compound; symmetry; method; result
pyrophanite (manganese titanate); R-3, #148; HSE06; magnetic moment 0.00 μB per atom
α-BaZn2As2; -; r2SCAN; formation energy -0.84 eV per atom
PrCoSi; P4/nmm, #129; r²SCAN, with faces that a learned potential relaxed and DFT didn't; formation energy of a 5 nm particle, from slabs that a learned potential relaxed and DFT didn't -0.420 eV per atom
KAg9Al2(112) surface; I41/amd, #141; r2SCAN; surface energy 0.83 J/m²